First-principles data

Crystal	Symmetry	Method	Remark	Energy of mixing from InGa4Sb5 and AlGa4Sb5 in the R3m structure [meV/atom]
AlInGa8Sb10	Pm	r2SCAN meta-GGA	doubtful: it includes the strain energy of another functional's geometry	-1.226